vdW-DF-cx gives Ca2LaIr (Cmcm, #63) a volume per atom of 30 Å3/atom.
r2SCAN+rVV10 predicts that Cs4Sb2O5 (Cm, #8) has a magnetic moment of 0.0 μB/atom.
r²SCAN predicts that Sc2InO (P63/mmc, #194) (temperature: 300, grain: 20) has a proportion of heat-carrying phonon scattering due to four-phonon interactions in an r2SCAN BTE calculation at 300 K of 9.9 % and a Λ50 at 300 K (phonon BTE, r2SCAN) of 23.0 nm.
PBEsol predicts that Sc3GaS6 (R3, #146) (temperature: 300) has a lattice thermal conductivity along the most conductive direction at 300 K from the Boltzmann transport equation with PBEsol of 1.95 W/m-K, a κl,avg (300 K, isotopically pure, BTE, PBEsol) of 1.73 W/m-K, a PBEsol-BTE ratio of four-phonon to total scattering for heat-transporting modes at T = 300 K of 11.3 %, a MFP above which phonons contribute half of κL at 300 K from the Boltzmann transport equation with PBEsol of 15.0 nm, a κL along a at 300 K (PBEsol, phonon BTE) of 1.62 W/m-K and a κL along b at 300 K (BTE, PBEsol) of 1.62 W/m-K.
r²SCAN gives the (101) face of FeSn2 (I4/mcm, #140) a WF of 4.3 eV.
Boltzmann equation in the hybrid HSE06 gives BaSb2O6 (P-31m, #162) (temperature: 300) a direction-averaged lattice thermal conductivity κ_lat at 300 K from the HSE06 phonon BTE of 8.53 W/m-K, a lattice thermal conductivity along the least conductive direction at 300 K (BTE, HSE06) of 3.85 W/m-K, a max-to-min anisotropy ratio of the phonon thermal conductivity at 300 K from HSE06 BTE calculations of 2.82, an average fractional linewidth Γ/ω at T = 300 K from the HSE06 phonon BTE of 0.90 % and a ratio of coherences' conductivity κC to total lattice thermal conductivity at 300 K (Boltzmann equation, HSE06) of 2.28 %.
r²SCAN gives CdMoTeO6 (P-421m, #113) (remark: without LO-TO splitting) an ω_max(Γ) of 973 1/cm.
perturbation theory (r2SCAN) predicts that CuGa3P2Se2 (P-4m2, #115) (temperature: 600, bands: hse06, carriers: holes, doping: 19) has an ε∞ (AMSET input) of 9.4.
r²SCAN predicts that MgHf3N4 (Pm-3m) has a shear elastic modulus of 191 GPa and an elastic modulus of 461 GPa.
HISS predicts that Cu2BeGeTe4 (I-4) has a calculated electronic band gap at the HISS level of 0.94 eV and a calculated HISS minimum direct gap minus fundamental gap of 0.38 eV.
r2SCAN+rVV10 predicts that Ag2GaBSe4 (I-4) has a magnetic moment of 0.0 μB/atom.
PBEsol gives NiGa5 (I4/mcm, #140) a density ρ of 7.23 g/cm³, an E_compound − E_competing phases of -4 meV atom⁻¹ and a DOS at the Fermi level of 0.22 per eV per atom.
HSE06 predicts that BaLa2PdO5 (P4/mbm, #127) has a calculated minimum direct energy gap of 4.30 eV.
r²SCAN predicts that CaCu4Al8 (I4/mmm, #139) has a density ρ of 4.33 g/cm³, an E_compound − E_competing phases of -2 meV atom⁻¹, a cohesive energy of 3.86 eV per atom and a DOS at the Fermi level of 0.20 per eV per atom.
r2SCAN+rVV10 gives BaZr(AsO4)2 (C2/m, #12) a maximum acousto-optic figure of merit M2 for longitudinal waves of 9.87 10⁻¹⁵ s³/kg, a max. Brillouin FOM (n⁷p²/ρv) of 185 10⁻⁹ m² s/kg, a mean refractive index change per unit pressure of 10.74 10⁻³ per GPa and a max. stress optical coefficient (SOC) of 11.18 per TPa.
r²SCAN predicts that MnScGaS4 (Pnma, #62) has a Λ50 at 300 K (phonon BTE, r2SCAN) of 51.1 nm and a proportion of heat-carrying phonon scattering due to four-phonon interactions in an r2SCAN BTE calculation at 300 K of 7.0 %.